Calculated properties

PBEsol run on Ag in place of Al at the Σ = 5 (310) symmetric tilt grain boundary (tilt axis [001]) in θ-CuAl2, A = 0.91 nm² per solute (remark: not checked against measurements) finished: solute segregation energy to the energetically preferred site from a substitutional site in bulk CuAl2 (negative if bound) = -0.43 eV
HSE06 on r2SCAN geometries run on amorphous 1:1:2 indium-gallium-zinc oxide, O atom (bonded to 2 In and 1 Zn at 1.87 to 2.15 Å), quenched, defect-free, sample ID 7 (remark: such values missed their lab check; a learned potential made the glass) finished: ¹⁷O quadrupole coupling C_Q (eQV_zz/h) = 4.10 MHz
RPBE run on diffusion of the pair of substitutional Zn and a vacancy on Al sites along the Σ5 (310)[001] symmetric tilt grain boundary in CsCl-type IrAl (remark: not checked against measurements) finished: E_segr vs the same defect in bulk IrAl (<0 = bound) = 0.32 eV
r2SCAN-D4/SMD//B3LYP-D4 run on In–P bond cleavage in In(OH)2(H2O)-PH2 (a cluster model of InP) by HF in aqueous solution, alternative path (not the lowest found) with the incoming ligand adding to the metal first, 4 extra explicit waters, 1 M etchant (remark: this method missed its lab check; the metal has fewer neighbors than in many solids, so may react far more easily than its film; the metal may hold too few waters; ωB97M-V's barriers on metals are below measured ones) finished: Gibbs free energy barrier at 25 °C (largest rise from the reactants or any preceding minimum) = 78.4 kJ/mol
HSE06 run on zinc-blende AlP, Ba substitutional on Al (remark: not converged with the cell's size; not checked against measurements) finished: (1+/0) thermodynamic transition level above the valence band edge = 0.82 eV, (1+/0) thermodynamic transition level below the conduction band edge = 1.46 eV
r2SCAN+rVV10 run on clean (10-10) facet of GaN, etch step *NH2 + *NH → *N + NH3(g) (NH3 forming from NH2 and a neighbouring NH; once the site has reacted with 3 HBr), 0.99 nm² supercell (remark: not checked against measurements; the initial surface may have a lower form) finished: ΔE_rxn (to separated products) = 3.98 eV, reaction energy with the products still on the surface, before desorption = 2.62 eV
HSE06-D3(BJ)//r2SCAN+rVV10 run on α-PdCl2(110), reaction PdBr* + Cl* → Pd vacancy + PdClBr(g) at a top Pd atom (originally bonded to 4 Cl), surface unit cell of 1.55 nm² (remark: not checked against measurements; another spin state is close in energy) finished: energy cost of releasing the etch product from the surface into the gas phase = 5.66 eV
r2SCAN run on Ga2O3 with an amorphous structure, O atom (bonded to 3 Ga; 3.88 Å from the defect) at an O vacancy (charge +2; the missing O was bonded to 3 Ga; nearest metals Ga at 1.8 Å, Ga at 2.1 Å, Ga at 2.4 Å, Ga at 2.8 Å and Ga at 3.3 Å) (remark: such values missed their lab check; a learned potential made the glass; the structure isn't a minimum in HSE06; includes a lasting rearrangement of the glass) finished: ¹⁷O quadrupole coupling C_Q (eQV_zz/h) = 5.04 MHz, EFG tensor asymmetry = 0.86
LDA run on perovskite (BaTiO3)_8 cell with N occupying 2 of the O positions and 1 more left vacant, lowest-energy config. found, stress = 0, SG P1, pseudocubic a ≤ b ≤ c (remark: the same calculation in r2SCAN+rVV10 missed its lab check; the cell is polar, so this may be a frozen ferroelectric's response) finished: ω_soft (E ∥ a) = 37 1/cm, b-axis soft-mode frequency = 156 1/cm, soft-mode frequency ω_s in the c direction = 162 1/cm, Δε_soft/ε_ion along a = 0.91, ratio of the soft-mode dielectric strength to the ionic permittivity along b = 0.41, soft-mode fraction of the ionic dielectric constant along c = 0.25
r2SCAN-D4//ωB97X-D3(BJ) run on gaseous Cr(CO)4(NMe3), name: tetracarbonyl(trimethylamine)chromium (remark: not checked against measurements; the double hybrid and the other functionals disagree; a ground state's spin is unsure) finished: adiabatic IP = 7.29 eV
PBEsol run on rutile TiO2 with 2 Ti replaced by Y and 1 by W in a supercell of 16 formula units, minimum-energy configuration among those examined, no residual stress, sp. gr. P1, rutile parent-cell axes (a ≤ b) (remark: the same calculation in r2SCAN+rVV10 missed its lab check; the rutile cell can't hold a distortion that may lower it; the cell is polar, so this may be a frozen ferroelectric's response; undoped rutile TiO2 comes out much too soft) finished: ω_soft (E ∥ a) = 40 1/cm, b-axis soft-mode frequency = 61 1/cm, soft-mode frequency ω_s in the c direction = 40 1/cm, Δε_soft/ε_ion along a = 0.15, ratio of the soft-mode dielectric strength to the ionic permittivity along b = 0.11, soft-mode fraction of the ionic dielectric constant along c = 0.21
r2SCAN+rVV10 on rescaled r2SCAN geometries run on Ni2 Si1 (Pnma, no. 62), He bound to the Si vacancy (remark: not checked against measurements) finished: log₁₀ c_v for 50% He trapping at 100 °C (c_v in vacancies per host atom) = -38.1, log₁₀ c_v for 50% He trapping at 400 °C (c_v in vacancies per host atom) = -21.5, log₁₀ c_v for 50% He trapping at 800 °C (c_v in vacancies per host atom) = -13.9
r2SCAN+rVV10 run on β-phase Si3N4 (10-10) surface functionalized with NH2 at 4.5 groups/nm² and NH at 4.5 groups/nm², etch step (*N)2Si(OH)2 + H2O(g) → (*N)Si(OH)3 + *NH (H2O breaking the Si-N back bond; once the site has reacted with 1 H2O), 1.32 nm² supercell finished: pre-reaction highest occupied energy level of the slab with respect to vacuum = -5.20 eV, vacuum-aligned LUMO level of the starting slab = -0.91 eV, dipole change Δμ per cell along the outward surface normal (TS minus starting surface) = -0.12 e Å
HSE06 run on a C vacancy with 2 N in place of 2 Si beside it near the interface of SiO2 on the polar faces of 4H-SiC, 3.8 Å into the 4H-SiC from interface 1, the Si face, (0001), of 4H-SiC against SiO2 (remark: one site in one model) finished: total spin moment in charge state 0 = 0.00 Bohr magnetons
r2SCAN+rVV10 run on XeF2* on bixbyite Y2O3(111) fluorinated with 3.1 bridging F per nm², intact molecule, surface coverage 0.52 nm^-2 (remark: at best metastable, as a reacted form is lower in r2SCAN+rVV10) finished: shortest bond from adsorbate F to surface Y = 2.42 angstrom, largest Δd(Xe-F) on adsorption = 0.070 angstrom
r2SCAN-D4//ωB97X-D3(BJ) run on vapor-phase ligand-exchange reaction of Ti(N(CH3)2)4 with SiH2I2 to Ti(N(CH3)2)3I + SiH2IN(CH3)2 (remark: not checked against measurements; part of the path wasn't followed, so the barrier may be higher) finished: enthalpy of activation at 298 K measured from the separated reactants along the singlet path = -7.4 kJ/mol
HSE06 run on monoclinic ZrO2, Be substitutional on Zr, charge -1, spin 1/2, about C1 symmetry, nucleus: O with 3 Zr at 2.12 to 2.27 Å and 1 O at 2.19 Å, with the most spin (remark: this charge is never the stable one) finished: p-orbital spin population in the atom's PAW sphere = 0.548 electrons
r2SCAN+rVV10 run on (110)-oriented GaP surface, otherwise free of adsorbates, reaction H2(g) + CH3* → H* + CH4(g) (exchange with a surface group; the molecule's H atom bonds to the surface group's C atom, and the rest of the molecule stays on the surface) at a surface Ga atom, H on an adjacent P atom, 1.25 nm² surface cell (remark: a state may be no true minimum) finished: zero-point vibrational energy (ZPVE) correction to the barrier from the adsorbed state = 0.03 eV, ΔE_ZPE for reactant adsorption before reaction = 0.04 eV
HSE06 run on N dangling bond (backed by three Ga) near the interface of Si3N4 on GaN(1-100), 0.8 Å from interface 1 on the GaN side (remark: one site in one model) finished: total spin moment in charge state -1 = 0.00 Bohr magnetons, closest-neighbor bond length of the N atom, to Ga, charge state -1 = 1.824 angstrom, atomic charge of N in the intrinsic atomic orbital basis, charge state -1 = -0.93 e
PBEsol on HSE06 geometries run on diamond-cubic Ge (Fd-3m, no. 227), pair made of interstitial F and a monovacancy, at the measured lattice, charge 0, spin 1/2, about Cs symmetry, nucleus: Ge with 4 Ge at 2.44 to 2.46 Å, 4.03 Å from the atom with the most spin, mean of 2 alike (remark: sensitive to the k-mesh) finished: site spin magnetisation (Voronoi-cell integration) = 0.032 electrons
HSE06 run on α-Al2O3 (R-3c, no. 167), pair made of a Zr substitutional on Al and an Y substitutional on Al, charge 0, spin 1/2, about C3 symmetry, nucleus: Al with 6 O at 1.84 to 2.01 Å, 3.52 Å from the atom with the most spin, mean of 3 alike (remark: the isotropic part lacks core polarization) finished: smallest-magnitude principal value of the ²⁷Al hyperfine tensor = 3.00 MHz, intermediate-magnitude principal component of A(²⁷Al) = 3.13 MHz, largest-magnitude principal component of A(²⁷Al) = 4.75 MHz
ωB97M-V//r2SCAN+rVV10 run on α-quartz SiO2(10-10) with 7.6 vicinal silanols per nm² and adsorbed WF6, intact molecule, surface coverage 0.76 nm^-2 (remark: the same calculation in r2SCAN+rVV10 missed its lab check) finished: E_slab+ads − E_slab − E_ads,free = -0.36 eV
HSE06 on r2SCAN geometries run on amorphous Ga-Zn oxide (Ga:Zn = 1:1), O atom (bonded to 2 Ga and 1 Zn at 1.81 to 2.00 Å), defect-free, quenched sample 4 (remark: such values missed their lab check; a learned potential made the glass) finished: ¹⁷O quadrupole coupling C_Q (eQV_zz/h) = 5.36 MHz
r2SCAN on r2SCAN+rVV10 geometries run on borophosphosilicate glass (BPSG) with 3 B and 2 P atoms per 14 Si atoms (Si28B6P4O75 cell), reaction P=O + H2 → P(H)-OH of one molecule with one P=O bond, at a 1.45 Å bond chosen as representative, where the P under attack has four O neighbors at 1.45, 1.57, 1.57 and 1.58 Å and the O of the double bond is bonded to 1 P (remark: not checked against measurements; the glass is a bond-switching model) finished: energy of the pre-reaction complex relative to the gas-phase molecule and the bare glass = -0.02 eV
r2SCAN run on amorphous 5:1:3 indium-gallium-zinc oxide, O atom (bonded to 2 In and 2 Zn at 2.01 to 2.23 Å), quenched, defect-free, sample ID 5 (remark: such values missed their lab check; a learned potential made the glass) finished: ¹⁷O quadrupole coupling C_Q (eQV_zz/h) = 2.91 MHz, EFG tensor asymmetry = 0.37
r2SCAN + T-matrix and Boltzmann transport run on Ga1 In1 O4 Zn1 (R3m, no. 160), Sr substitutional on Ga, ordered structure, charge state -1, phonon-carrier scattering neglected, defect concentration 1×10²⁰ cm⁻³, directionally averaged (remark: this method missed its lab check on dopants that give free carriers; the defect's scattering is probably a little low; the real, disordered material conducts heat much less well) finished: 300 K lattice thermal conductivity with phonon MFPs boundary-limited to 20 nm = 4.70 W/(m·K), 300 K lattice thermal conductivity with phonon MFPs boundary-limited to 100 nm = 7.59 W/(m·K), 300 K lattice thermal conductivity with phonon MFPs boundary-limited to 1000 nm = 12.4 W/(m·K)
ωB97M-V/SMD//B3LYP-D4 run on fourth transition state for breaking the Si-N bond of SiF3-NHSi(NH2)3 by OH⁻ in water, with SiF3-NHSi(NH2)3 as a cluster model of silicon nitride, 3 further explicit waters, etchant at 1 mol/L, associative path; at this point: Si-N breaks finished: WBI of the Si–N bond to the leaving group = 0.26, IAO-derived charge of the silicon center = 1.97 e, IAO partial charge of the leaving nitrogen atom = -0.97 e
DD-RSH-CAM run on CuAu-ordered GaAlAs2, interstitial Ni, ordered phase of the alloy (remark: a lower state may be missing; less sure for a partly filled d or f shell; this method missed its lab check) finished: (2+/1+) thermodynamic transition level above the valence band edge = 0.51 eV, (2+/1+) thermodynamic transition level below the conduction band edge = 1.50 eV
r2SCAN+rVV10 run on 4H-SiC(0001), with one H on each top Si atom, etch step (*C)3Si• + CF3I(g) → (*C)3SiI + CF3(g) (the dangling bond taking I from CF3I), 0.98 nm² cell (remark: on the hexagonally stacked one of this polytype's two terraces) finished: ΔE_ZPE (separated reactants → separated products) = -0.02 eV
binary-encounter-Bethe (BEB) theory on G0W0 levels//ωB97X-D3(BJ) run on gaseous Fe(CO)4(CNMe), name: tetracarbonyl(methyl isocyanide)iron (remark: not checked against measurements) finished: 50 eV total electron ionisation (EI) cross-section = 20.0 Å², 70 eV total electron ionisation (EI) cross-section = 22.3 Å², 100 eV total electron ionisation (EI) cross-section = 22.8 Å², 200 eV total electron ionisation (EI) cross-section = 19.7 Å², 500 eV total electron ionisation (EI) cross-section = 12.4 Å², 1000 eV total electron ionisation (EI) cross-section = 7.76 Å²
r2SCAN run on amorphous In-Ga-Zn oxide (In:Ga:Zn = 2:3:1), O atom (bonded to 1 In and 2 Ga; 2.79 Å from the defect) at an O vacancy (charge 0; the missing O was bonded to 2 In and 2 Ga; nearest metals Ga at 1.7 Å, In at 1.9 Å, Ga at 2.6 Å, In at 2.7 Å and Ga at 3.6 Å) (remark: not checked against measurements; a learned potential made the glass; with the core hole its sign may differ) finished: initial-state O 1s core-level binding energy shift relative to the O average in the defect-free film = 0.38 eV, initial-state O 1s core-level binding energy shift relative to the same atom in the defect-free structure = 0.05 eV
binary-encounter-Bethe (BEB) theory on G0W0 levels//ωB97X-D3(BJ) run on gaseous Sn(dmae)2, name: bis(2-dimethylaminoethoxo)tin (remark: not checked against measurements) finished: 8 eV total electron ionisation (EI) cross-section = 0.151 Å², 10 eV total electron ionisation (EI) cross-section = 1.06 Å², 12 eV total electron ionisation (EI) cross-section = 2.77 Å², 15 eV total electron ionisation (EI) cross-section = 6.36 Å², 20 eV total electron ionisation (EI) cross-section = 14.2 Å², 30 eV total electron ionisation (EI) cross-section = 25.7 Å²